Calculated properties

r2SCAN+rVV10 run on AlAs (aluminum arsenide) (space group P63mc, no. 186), (10-16) surface finished: surface energy per unit area = 1.11 J/m2
r2SCAN meta-GGA run on RbMgP (space group P4/nmm, no. 129) finished: bulk modulus B0 = 29 GPa
r2SCAN meta-GGA run on HoWO4Br (space group P-1, no. 2) finished: volume per atom = 17.7 A^3/atom
r2SCAN meta-GGA run on PtSi (platinum silicide) (space group I4/mmm, no. 139) finished: crystal density = 9.39 g/cm^3, cohesive energy Ec = 5.60 eV/atom, total DOS at the Fermi energy = 0.359 per eV per atom; vs measured: PtSi (Pnma): density = 12.4 g/cm³ (300 K)
r2SCAN+rVV10 run on SrCaS2 (space group R-3m) finished: minimum energy separation to the next conduction band for states near the CBM = 2.77 eV, smallest principal value of the conduction-band effective mass tensor = 0.42 m0, m*e along the heaviest axis = 0.42 m0, splitting between the spin-up and spin-down conduction band minima = 0.00 eV, energy separation to the next conduction band at the CBM = 3.02 eV, minimum splitting between the top two valence bands near the VBM = 0.00 eV
HSE06 hybrid DFT run on CoGe2O6 (space group P42/mnm, no. 136) finished: calculated VBM–CBM gap = 1.93 eV
r2SCAN meta-GGA run on Sc2Mg2Zr4Nb2Al9 (space group P-6m2, no. 187) finished: bulk modulus B0 = 109 GPa
r2SCAN meta-GGA run on Sc12Co2OsSnSi2 (space group Immm, no. 71) finished: crystal density = 4.70 g/cm^3, energy relative to the most stable decomposition products = 28 meV/atom, cohesive energy Ec = 4.85 eV/atom, total DOS at the Fermi energy = 0.63 per eV per atom